Computed values

| Formula | Symmetry | experimental value | Functional | Result |
|---|---|---|---|---|
| BiPa2S6 | P-3, #147 | - | r2SCAN+rVV10 | volumetric mass density 7.46 g/cc; formation energy ΔE_cp relative to the most competing phases -20 meV per atom; atomization energy per atom 5.30 eV per atom |
| LuYMgSnO6 | R3, #146 | - | r2SCAN | volumetric mass density 6.72 g/cc; formation energy ΔE_cp relative to the most competing phases 72 meV per atom; atomization energy per atom 6.10 eV per atom |
| Cu2RuO5 | C2/c, #15 | - | r2SCAN | volumetric mass density 6.21 g/cc; formation energy ΔE_cp relative to the most competing phases 76 meV per atom; atomization energy per atom 4.32 eV per atom; total density of states (TDOS) at E_F 0.40 per eV per atom |
| Li3BaSr2Bi3 | P63/mcm, #193 | - | r2SCAN+rVV10 | volumetric mass density 5.82 g/cc; atomization energy per atom 3.07 eV per atom |
| Ni3SnTe4 | P-3m1, #164 | - | r2SCAN+rVV10 | volumetric mass density 7.87 g/cc; formation energy ΔE_cp relative to the most competing phases 9 meV per atom; atomization energy per atom 3.79 eV per atom; total density of states (TDOS) at E_F 0.48 per eV per atom |
| Rb2VI4Cl2 | C2/m, #12 | - | r2SCAN+U+rVV10 | volumetric mass density 4.21 g/cc; formation energy ΔE_cp relative to the most competing phases 82 meV per atom |
| TiGaSn | I4/mmm, #139 | - | r2SCAN | volumetric mass density 6.82 g/cc; formation energy ΔE_cp relative to the most competing phases 141 meV per atom; atomization energy per atom 3.83 eV per atom; total density of states (TDOS) at E_F 0.38 per eV per atom |
| PtWSe3 | Pm, #6 | - | r2SCAN+rVV10 | volumetric mass density 9.35 g/cc; formation energy ΔE_cp relative to the most competing phases 318 meV per atom; atomization energy per atom 4.73 eV per atom; total density of states (TDOS) at E_F 0.17 per eV per atom |
| Ca2RuIn | C2/m, #12 | - | r2SCAN | volumetric mass density 4.70 g/cc; formation energy ΔE_cp relative to the most competing phases 79 meV per atom; atomization energy per atom 3.49 eV per atom; total density of states (TDOS) at E_F 0.59 per eV per atom |
| Ru2IrO5 | Pm, #6 | - | r2SCAN | volumetric mass density 9.09 g/cc; formation energy ΔE_cp relative to the most competing phases 57 meV per atom; atomization energy per atom 5.26 eV per atom; total density of states (TDOS) at E_F 0.45 per eV per atom |
| SrSn2Sb2 | R-3m | - | r2SCAN+rVV10 | volumetric mass density 5.88 g/cc; formation energy ΔE_cp relative to the most competing phases -7 meV per atom; atomization energy per atom 3.40 eV per atom; total density of states (TDOS) at E_F 0.03 per eV per atom |
| VCr3MnSn | P3m1, #156 | - | r2SCAN | volumetric mass density 6.84 g/cc; formation energy ΔE_cp relative to the most competing phases 76 meV per atom; atomization energy per atom 3.61 eV per atom; total density of states (TDOS) at E_F 0.15 per eV per atom |
| Ta6Nb5Ir | Immm, #71 | - | r2SCAN | volumetric mass density 13.74 g/cc; formation energy ΔE_cp relative to the most competing phases 10 meV per atom; atomization energy per atom 7.43 eV per atom; total density of states (TDOS) at E_F 0.93 per eV per atom |
| Pt3CTe | I4/mmm, #139 | - | r2SCAN+rVV10 | volumetric mass density 14.00 g/cc; formation energy ΔE_cp relative to the most competing phases 556 meV per atom; atomization energy per atom 5.31 eV per atom; total density of states (TDOS) at E_F 0.54 per eV per atom |
| CsBH4 | F-43m, #216 | CsBH4 (cubic, Fm-3m): density = 2.404 g/cm³ | r2SCAN | volumetric mass density 2.48 g/cc; formation energy ΔE_cp relative to the most competing phases -121 meV per atom; atomization energy per atom 3.16 eV per atom |
| CuZr2N3 | R-3m, #166 | - | r2SCAN | volumetric mass density 6.03 g/cc; atomization energy per atom 6.31 eV per atom |